ωB97M-V/SMD//B3LYP-D4 predicts that the aqueous cleavage of the Al-F bond of [AlF(H2O)4-F]⁺ by F⁻ (3 further explicit waters, etchant at 1 mol/L, a path on which the metal first binds the new group) (remark: this method missed its lab check; ωB97M-V's barriers on metals are below measured ones) has a gas-phase electronic contribution to the activation free energy at 25 °C of 54.1 kJ mol⁻¹, an implicit solvation term in ΔG‡ (25 °C) of 8.8 kJ mol⁻¹, a zero-point energy contribution to the Gibbs free energy of activation at 25 °C of 0.5 kJ mol⁻¹, a thermal contribution to the activation enthalpy (excluding zero-point energy) at 25 °C of -3.3 kJ mol⁻¹ and an entropic contribution (−TΔS‡) to the Gibbs free energy of activation at 25 °C of 5.5 kJ mol⁻¹.
ωB97M-V/SMD//B3LYP-D4 gives the aqueous cleavage of the Si-O bond of Si(CH2SiH3)(OH)2-OSiH3 (a cluster model of a low-k film or a silane's monolayer) by F⁻ (1 M etchant, 3 more waters treated explicitly, associative channel) (remark: this method missed its lab check) a gas-phase electronic contribution to the activation free energy at 25 °C of -94.9 kJ mol⁻¹, an implicit solvation term in ΔG‡ (25 °C) of 77.2 kJ mol⁻¹, a zero-point energy contribution to the Gibbs free energy of activation at 25 °C of 17.3 kJ mol⁻¹, a thermal contribution to the activation enthalpy (excluding zero-point energy) at 25 °C of -6.5 kJ mol⁻¹ and an entropic contribution (−TΔS‡) to the Gibbs free energy of activation at 25 °C of 71.9 kJ mol⁻¹.
ωB97M-V/SMD//B3LYP-D4 gives H3O⁺-assisted cleavage of the Si–O bond by H3PO4 in water for the Si(OH)F2-OSiH3 cluster model of SiO2 (with 3 extra water molecules treated explicitly, 1 mol L⁻¹ preassembled etchant, via an associative pathway) (remark: this method missed its lab check) a gas-phase electronic contribution to the activation free energy at 25 °C of -4.6 kJ mol⁻¹, an implicit solvation term in ΔG‡ (25 °C) of -5.1 kJ mol⁻¹, a zero-point energy contribution to the Gibbs free energy of activation at 25 °C of 9.1 kJ mol⁻¹, a thermal contribution to the activation enthalpy (excluding zero-point energy) at 25 °C of -1.4 kJ mol⁻¹ and an entropic contribution (−TΔS‡) to the Gibbs free energy of activation at 25 °C of 57.9 kJ mol⁻¹.
ωB97M-V/SMD//B3LYP-D4 predicts that H3PO4-assisted aqueous Si–N bond hydrolysis at Si(OH)2-NH in the cyclic silicon nitride cluster model Si(OH)2NH(SiH2NH)2 (1 M etchant, 3 more waters treated explicitly, associative channel) (remark: this method missed its lab check; ωB97M-V's Si-N barriers are far below those from measured etch rates) has a gas-phase electronic contribution to the activation free energy at 25 °C of 4.5 kJ mol⁻¹, an implicit solvation term in ΔG‡ (25 °C) of -33.0 kJ mol⁻¹, a zero-point energy contribution to the Gibbs free energy of activation at 25 °C of 13.3 kJ mol⁻¹, a thermal contribution to the activation enthalpy (excluding zero-point energy) at 25 °C of 0.1 kJ mol⁻¹ and an entropic contribution (−TΔS‡) to the Gibbs free energy of activation at 25 °C of 55.3 kJ mol⁻¹.
ωB97M-V/SMD//B3LYP-D4 predicts that the reaction in water in which H2O2, acting with the F⁻ anion, oxidizes the Si–Ge bond of SiH2(GeH3)-GeH3 (a molecular model of SiGe) (multi-step oxidation pathway, 3 extra explicit waters, 1 mol L⁻¹ pre-associated etchant) (remark: this method missed its lab check; ωB97M-V's barriers for Ge and SiGe are far above those from measured etch rates) has a gas-phase electronic contribution to the activation free energy at 25 °C of -8.2 kJ mol⁻¹, an implicit solvation term in ΔG‡ (25 °C) of 73.7 kJ mol⁻¹, a zero-point energy contribution to the Gibbs free energy of activation at 25 °C of -5.9 kJ mol⁻¹, a thermal contribution to the activation enthalpy (excluding zero-point energy) at 25 °C of 2.5 kJ mol⁻¹ and an entropic contribution (−TΔS‡) to the Gibbs free energy of activation at 25 °C of 45.3 kJ mol⁻¹.
ωB97M-V/SMD//B3LYP-D4 predicts that the aqueous cleavage of the Si-O bond of Si(OSiH3)(OH)2-OSiH3 (a cluster model of SiO2) by HF (6 further explicit waters, etchant at 1 mol/L, associative path) (remark: this method missed its lab check) has a gas-phase electronic contribution to the activation free energy at 25 °C of -32.1 kJ mol⁻¹, an implicit solvation term in ΔG‡ (25 °C) of 7.6 kJ mol⁻¹, a zero-point energy contribution to the Gibbs free energy of activation at 25 °C of 19.3 kJ mol⁻¹, a thermal contribution to the activation enthalpy (excluding zero-point energy) at 25 °C of -6.0 kJ mol⁻¹ and an entropic contribution (−TΔS‡) to the Gibbs free energy of activation at 25 °C of 70.5 kJ mol⁻¹.
ωB97M-V/SMD//B3LYP-D4 gives the aqueous cleavage of the Si-O bond of Si(OSiH3)F2-OSiH3 (a cluster model of SiO2) by water (helped by NH4⁺) (1 M etchant, 3 more waters treated explicitly, associative channel) (remark: this method missed its lab check) a gas-phase electronic contribution to the activation free energy at 25 °C of 19.2 kJ mol⁻¹, an implicit solvation term in ΔG‡ (25 °C) of -34.9 kJ mol⁻¹, a zero-point energy contribution to the Gibbs free energy of activation at 25 °C of 9.2 kJ mol⁻¹, a thermal contribution to the activation enthalpy (excluding zero-point energy) at 25 °C of -3.6 kJ mol⁻¹ and an entropic contribution (−TΔS‡) to the Gibbs free energy of activation at 25 °C of 65.3 kJ mol⁻¹.
ωB97M-V/SMD//B3LYP-D4 gives the aqueous cleavage of the Hf-N bond of Hf(NH2)3-NHHf(NH2)3 (a cluster model of a nitrogen-rich nitride of Hf) by HF (3 additional explicit water molecules, 1 M etchant, pathway in which the metal first binds the incoming group) (remark: this method missed its lab check; the metal has fewer neighbors than in many solids, so may react far more easily than its film; the metal may hold too few waters; ωB97M-V's barriers on metals are below measured ones; forms with a further bridge, which can be much lower, were left out) a gas-phase electronic contribution to the activation free energy at 25 °C of 96.8 kJ mol⁻¹, an implicit solvation term in ΔG‡ (25 °C) of -46.3 kJ mol⁻¹, a zero-point energy contribution to the Gibbs free energy of activation at 25 °C of -2.4 kJ mol⁻¹, a thermal contribution to the activation enthalpy (excluding zero-point energy) at 25 °C of -0.8 kJ mol⁻¹ and an entropic contribution (−TΔS‡) to the Gibbs free energy of activation at 25 °C of 1.0 kJ mol⁻¹.
ωB97M-V/SMD//B3LYP-D4 predicts that the NH3-assisted Si-O hydrolysis step in aqueous etching of SiO2 (modeled by the Si(OH)3-OSiH3 cluster) (1 M etchant, 3 more waters treated explicitly, associative channel) (remark: this method missed its lab check) has a gas-phase electronic contribution to the activation free energy at 25 °C of -36.5 kJ mol⁻¹, an implicit solvation term in ΔG‡ (25 °C) of 21.2 kJ mol⁻¹, a zero-point energy contribution to the Gibbs free energy of activation at 25 °C of 17.7 kJ mol⁻¹, a thermal contribution to the activation enthalpy (excluding zero-point energy) at 25 °C of -5.3 kJ mol⁻¹ and an entropic contribution (−TΔS‡) to the Gibbs free energy of activation at 25 °C of 65.5 kJ mol⁻¹.
ωB97M-V/SMD//B3LYP-D4 gives the aqueous cleavage of the Si-N bond of Si(OH)2F-NHSiH3 (a cluster model of silicon nitride) by HF with H3O⁺ (3 further explicit waters, etchant at 1 mol/L, its parts already together, associative path) (remark: this method missed its lab check; ωB97M-V's Si-N barriers are far below those from measured etch rates) a gas-phase electronic contribution to the activation free energy at 25 °C of -49.1 kJ mol⁻¹, an implicit solvation term in ΔG‡ (25 °C) of 18.1 kJ mol⁻¹, a zero-point energy contribution to the Gibbs free energy of activation at 25 °C of 13.7 kJ mol⁻¹, a thermal contribution to the activation enthalpy (excluding zero-point energy) at 25 °C of -0.3 kJ mol⁻¹ and an entropic contribution (−TΔS‡) to the Gibbs free energy of activation at 25 °C of 55.3 kJ mol⁻¹.
ωB97M-V/SMD//B3LYP-D4 predicts that the aqueous oxidation of the Si-H bond of Si(OH)2F-H by H2O2 (3 further explicit waters, etchant at 1 mol/L, multistep oxidation) (remark: this method missed its lab check) has a gas-phase electronic contribution to the activation free energy at 25 °C of 37.4 kJ mol⁻¹, an implicit solvation term in ΔG‡ (25 °C) of 12.1 kJ mol⁻¹, a zero-point energy contribution to the Gibbs free energy of activation at 25 °C of 2.9 kJ mol⁻¹, a thermal contribution to the activation enthalpy (excluding zero-point energy) at 25 °C of -1.8 kJ mol⁻¹ and an entropic contribution (−TΔS‡) to the Gibbs free energy of activation at 25 °C of 52.9 kJ mol⁻¹.
ωB97M-V/SMD//B3LYP-D4 predicts that the aqueous cleavage of the Si-O bond of SiF3-OSi(OH)3 (a cluster model of SiO2) by water (3 further explicit waters, in pure water, associative path) (remark: this method missed its lab check) has a gas-phase electronic contribution to the activation free energy at 25 °C of 46.8 kJ mol⁻¹, an implicit solvation term in ΔG‡ (25 °C) of -79.4 kJ mol⁻¹, a zero-point energy contribution to the Gibbs free energy of activation at 25 °C of 6.0 kJ mol⁻¹, a thermal contribution to the activation enthalpy (excluding zero-point energy) at 25 °C of -6.1 kJ mol⁻¹ and an entropic contribution (−TΔS‡) to the Gibbs free energy of activation at 25 °C of 59.9 kJ mol⁻¹.